Calculated properties

formula; space group; functional; binding energy of the exciton by the Wannier-Mott model [eV]; radius of the exciton by the Wannier-Mott model [Å]
SrInAsO; R3m, #160; the Wannier-Mott model (on r2SCAN's masses and permittivity); 0.027; 39.6
K2LiAlH3F3; R3m, #160; the Wannier-Mott model (on r2SCAN's masses and permittivity); 0.860; 3.3
CaTiN2; Pmmn, #59; the Wannier-Mott model (on r2SCAN's masses and permittivity); 0.050; 19.6
orthorhombic lithium magnesium nitride; -; the Wannier-Mott model (on r2SCAN's masses and permittivity); 0.152; 10.4
K2AgAs; Cmcm, #63; the Wannier-Mott model (on r2SCAN's masses and permittivity); 0.142; 8.3
CuHgAlBr6; C2; the Wannier-Mott model (on r2SCAN's masses and permittivity); 0.409; 4.8
Sr2NiTiO6; Fm-3m; the Wannier-Mott model (on r2SCAN's masses and permittivity); 0.034; 21.2
sodium stannite; C2/c, #15; the Wannier-Mott model (on r2SCAN's masses and permittivity); 0.452; 3.9
ThSeS; Pnma, #62; the Wannier-Mott model (on r2SCAN's masses and permittivity); 0.036; 21.2
ε-gallium(II) selenide; -; the Wannier-Mott model (on r2SCAN's masses and permittivity); 0.037; 30.9
Sn3Se2Br2; P21/m, #11; the Wannier-Mott model (on r2SCAN's masses and permittivity); 0.066; 13.1
Rb2Sn2O3; R-3m, #166; the Wannier-Mott model (on r2SCAN's masses and permittivity); 0.088; 18.1